Calculated properties

FeZr2(PO4)3 (space group R-3c)
functional: r2SCAN+U
remark: the magnetic order is undecided
largest atomic magnetic moment: 2.90 μ_B
μ_0M: 0.14 T
E(lowest non-FM order) − E(FM): 0.0 meV per magnetic atom